Computed values

CoRh (I41/amd, no. 141), (110) slab, 5.1-Å-thick slab; r²SCAN; E_vac − E_F: 4.50 eV
TaLaBa2O6 (R-3, no. 148), cerium dopant on a lanthanum site, sublattice concentration 1/4; GGA-PBEsol; unit-cell parameter a: 6.107 Å; cell parameter along the c axis: 14.65 Å; mean dopant–neighbour distance over the 6 closest atoms: 2.322 Å; relative change in volume per atom: -0.541 %
AgZrHf (P4/mmm, no. 123), (110) slab, 9.0-Å-thick slab; GGA-PBEsol; N(E) within ~0.2 eV of E_F: 1.289 states/eV per atom
In2Zr4N (I41/amd, no. 141), (101) slab, 8.7-Å-thick slab; r2SCAN+D3(BJ)-ATM+SOC; E_vac − E_F: 3.34 eV